ωB97M-V//ωB97X-D3(BJ) predicts that the gas-phase dissociation NiHF⁺ (rearranged) → NiH⁺ + F (remark: not checked against measurements) has a D(0 K) of 4.93 eV.
r²SCAN gives scandium on a rhenium site at an I2-type (0001) stacking fault in rhenium (P6₃/mmc) (remark: not checked against measurements) an E_seg at the site nearest the fault plane, negative for binding of -0.741 eV.
r²SCAN + a Boltzmann size-effect model predicts that half-Heusler MgNiBi (F4̄3m) (monocrystalline with (110) top facet, current flow in the plane of that facet and normal to [11̄0], zero surface specularity) (remark: not checked against measurements; its bulk resistivity comes from a calculation that missed its lab check) has a 295 K resistivity of a square nanowire, 5 nm × 5 nm cross-section of 29.9 μΩ cm, a 295 K resistivity of a square nanowire, 10 nm × 10 nm cross-section of 20.2 μΩ cm and a 295 K resistivity of a square nanowire, 20 nm × 20 nm cross-section of 15.0 μΩ cm.
rev-vdW-DF2 gives the reaction Ni(Me-amd)2* → Ni(CH3NC(CH3)NCH2)(Me-amd)* + H* on Ni-terminated δ-Ni2Si(100) (axes b < a < c) (Me-amd: N,N'-dimethylacetamidinate) (remark: this method puts whole depositions too far uphill) a reaction energy relative to isolated adsorbed species, without coadsorbate interactions of 0.15 eV.
LAK gives Al-for-Ti substitution in the TiN(001)/a-SiO₂/TiN(001) stack (excess O: 1.7 nm⁻²) (electrode surface layer at interface 1, local coordination 5×N, areal concentration 8.6×10¹³ cm⁻²) (remark: one site in one model; only its sign was checked against measurements) an electron barrier shift (positive for an increase in effective work function) of 0.00 eV.
PBEsol + Boltzmann transport with electron-phonon scattering gives LiCu₂Ge (Fm3̄m) (remark: the same calculation in r2SCAN missed its lab check) a ρph(295 K) of 6.64 μΩ cm and a phonon-limited electron mean free path at 295 K, calculated as ρλ divided by the phonon-limited resistivity of 13.9 nm.
r²SCAN-D4//ωB97X-D3(BJ) predicts that the pre-reaction complex of the gas-phase insertion WCl₅ + SiF₂ → W(SiClF₂)Cl₄ (S = 1/2) (remark: not checked against measurements; strong spin-orbit coupling is left out) has a relative enthalpy at 298 K (vs. separated reactants) of -39.7 kJ mol⁻¹.
r²SCAN with HSE06 band edges gives B on F's site in rhombohedral YOF (R-3m) (with the pure elements as reservoirs) (remark: an unsure finite-size correction; not checked against measurements) a formation energy (EF = Eg/2) of 6.97 eV and an equilibrium charge state for a mid-gap Fermi level of 4 e.